Relaxed structures from a DFT study of an ordered monolayer of the carboxylic acid C12H25NO2 (R-COOH → RCOO* + H*, R = 11-aminoundecyl, H* on a surface anion) on bare GaN(10-10)

They can include metastable forms, forms that only their symmetry keeps from distorting, and reference structures, such as a clean host or a free molecule. Many lattices were held, and may come from another functional. Learned potentials proposed many of the starting structures, and made any amorphous part.

A slab (24 C, 40 Ga, 50 H, 42 N and 4 O atoms), relaxed in rev-vdW-DF2 with the first 40 atoms held:
160
Lattice="-13.6372 -1.5158 0 -0.3234 -6.0632 0 0 0 48" pbc="T T F"
N -5.444 -6.62 1
N -13.497 -5.104 1
N -2.652 -5.104 1
N -10.705 -3.588 1
N -7.912 -2.072 1
Ga -12.642 -6.679 1.248
Ga -9.85 -5.163 1.248
Ga -7.057 -3.647 1.248
Ga -4.265 -2.131 1.248
Ga -1.473 -0.616 1.248
Ga -4.343 -5.317 1.797
Ga -12.396 -3.802 1.797
Ga -1.551 -3.802 1.797
Ga -9.604 -2.286 1.797
Ga -6.812 -0.77 1.797
N -10.855 -6.64 1.881
N -8.063 -5.125 1.881
N -5.271 -3.609 1.881
N -13.324 -2.093 1.881
N -2.479 -2.093 1.881
N -4.051 -5.856 3.729
N -12.104 -4.341 3.729
N -1.259 -4.341 3.729
N -9.312 -2.825 3.729
N -6.519 -1.309 3.729
Ga -11.179 -6.043 3.779
Ga -0.334 -6.043 3.779
Ga -8.387 -4.527 3.779
Ga -5.595 -3.012 3.779
Ga -2.803 -1.496 3.779
N -12.261 -7.38 4.649
Ga -5.745 -6.065 4.622
N -9.469 -5.864 4.649
Ga -2.953 -4.549 4.622
N -6.677 -4.348 4.649
Ga -11.006 -3.033 4.622
Ga -0.161 -3.033 4.622
N -3.885 -2.832 4.649
Ga -8.214 -1.517 4.622
N -1.093 -1.316 4.649
Ga -12.568 -6.821 6.517
N -5.441 -6.61 6.513
Ga -9.783 -5.295 6.508
N -13.488 -5.098 6.495
N -2.652 -5.096 6.49
Ga -6.972 -3.796 6.523
N -10.718 -3.583 6.495
Ga -4.189 -2.271 6.526
N -7.912 -2.08 6.484
Ga -1.399 -0.75 6.514
N -10.869 -6.6 7.438
Ga -4.342 -5.275 7.42
N -8.084 -5.122 7.422
Ga -12.406 -3.787 7.443
Ga -1.557 -3.773 7.397
Ga -9.622 -2.257 7.386
N -13.342 -2.08 7.434
N -2.486 -2.055 7.439
Ga -6.827 -0.772 7.406
N -5.287 -3.574 7.452
N -1.244 -4.354 9.229
N -9.309 -2.84 9.214
Ga -13.912 -7.559 9.305
Ga -11.23 -6.086 9.324
N -4.014 -5.855 9.333
Ga -8.348 -4.527 9.276
Ga -2.846 -1.546 9.324
N -6.528 -1.341 9.323
N -12.097 -4.34 9.364
Ga -5.551 -3.046 9.406
Ga -5.812 -5.938 9.96
Ga -2.957 -4.423 10.139
Ga -11.022 -2.908 10.133
Ga -8.259 -1.529 10.125
N -12.277 -7.364 10.229
N -9.463 -5.882 10.154
N -6.7 -4.355 10.194
Ga -0.2 -3.048 10.159
N -3.881 -2.811 10.25
N -1.083 -1.33 10.168
H -9.633 -5.586 11.124
H -1.263 -1.035 11.137
O -2.214 -4.95 11.931
O -10.191 -3.46 11.885
O -0.359 -3.612 12.046
O -8.312 -2.168 11.976
C -9.042 -3.152 12.363
C -1.172 -4.489 12.518
H -6.55 -3.993 12.594
H -13.292 -2.259 12.861
H -6.998 -6.355 13.093
H -9.068 -4.981 13.402
H -4.571 -5.697 13.532
C -8.534 -4.02 13.483
H -12.43 -7.223 13.555
C -7.012 -4.237 13.563
C -13.089 -1.629 13.746
C -6.713 -5.692 13.936
C -0.853 -5.077 13.868
H -4.673 -2.005 13.886
H -11.917 -4.066 13.981
H -1.78 -5.503 14.28
H -6.573 -3.56 14.314
C -5.268 -5.962 14.352
H -8.908 -3.566 14.419
H -0.5 -4.277 14.539
H -7.374 -5.999 14.773
C -4.733 -1.356 14.781
C -11.887 -3.522 14.944
H -10.936 -2.955 14.943
H -10.714 -5.98 14.984
C -13.043 -2.523 14.988
H -0.365 -1.553 15.067
H -2.596 -1.258 15.126
H -5.013 -5.291 15.194
H -3.158 -3.669 15.277
H -5.628 -1.693 15.343
C -3.509 -1.57 15.67
H -9.032 -1.795 15.805
H -12.971 -1.899 15.9
C -10.683 -5.497 15.981
H -9.745 -4.911 16
H -12.811 -5.112 16.094
C -11.867 -4.535 16.094
C -3.349 -3.014 16.15
H -7.632 -3.749 16.495
H -3.581 -0.899 16.549
H -4.302 -3.366 16.591
H -1.87 -5.277 16.744
H -1.284 -2.804 16.77
C -9.011 -1.385 16.835
H -8.441 -6.796 16.872
H -11.486 -7.231 17.013
C -10.584 -6.59 17.045
H -11.836 -4.008 17.068
H -6.278 -5.694 17.167
C -2.235 -3.191 17.183
C -7.573 -3.357 17.53
C -2.037 -4.64 17.633
H -6.677 -2.709 17.557
H -9.718 -3.188 17.807
C -8.826 -2.532 17.828
H -10.559 -6.133 18.054
H -13.582 -5.932 18.136
N -6.163 -5.288 18.101
H -2.972 -5.006 18.098
H -2.456 -2.559 18.065
H -0.232 -0.822 18.08
H -8.288 -5.14 18.516
C -7.36 -4.528 18.485
C -0.867 -4.813 18.603
H -5.996 -6.067 18.743
H -8.767 -2.126 18.856
C -0.302 -0.203 19.001
H -11.918 -1.557 19.374
H -1.03 -4.213 19.517
H -7.203 -4.144 19.508
H -1.175 -0.582 19.562
N -12.766 -1.83 19.876
H -12.632 -2.792 20.194
